{"formula": "BaLaNiSbO₆", "sg": "#8", "case": "external pressure of 4 GPa", "xc": "PBEsol", "remark": "doubtful", "electron band mass [m0]": 1.64}
{"formula": "C₁₀H₁₀Cl₄N₂Pt", "sg": "#12", "case": "external pressure of 3 GPa", "xc": "LDA", "electron band mass [m0]": 2.15}
{"formula": "SrCdYTaO₆", "sg": "#216", "xc": "PBEsol+U", "electron band mass [m0]": 0.80}
{"formula": "SrLiBi", "sg": "#187", "xc": "HSE06", "electron band mass [m0]": 0.52}
{"formula": "K4Na2SbBi", "sg": "P-6m2", "xc": "mTASK", "electron band mass [m0]": 0.30}
{"formula": "ordered Mg₀.₂Cd₀.₄Hg₀.₄S", "sg": "#160", "xc": "EV93", "electron band mass [m0]": 0.15}
{"formula": "C4Cl3CoO4Pb", "sg": "R3", "xc": "MGGAC", "electron band mass [m0]": 3.38}
{"formula": "AgCrP₂S₆", "sg": "#13", "case": "-1.2% uniaxial strain parallel to [001]", "xc": "rev-vdW-DF2", "remark": "not the ground state", "electron band mass [m0]": 1.49}
{"formula": "C₈H₁₄O₄", "sg": "#1", "case": "+0.5% biaxial strain parallel to (010)", "xc": "rVV10", "remark": "doubtful", "electron band mass [m0]": 6.29}
{"formula": "TiGeO₄", "sg": "#82", "case": "+1.5% biaxial strain parallel to (001), zero out-of-plane strain", "xc": "HSE06", "remark": "doubtful", "electron band mass [m0]": 3.75}
{"formula": "K2InH5", "sg": "P4/mmm", "xc": "vdW-DF-cx", "electron band mass [m0]": 0.40}
{"formula": "C₆H₁₈AlCl₃N₂", "sg": "#62", "case": "-1% uniaxial strain parallel to [100]", "xc": "HSE06+D3", "electron band mass [m0]": 1.15}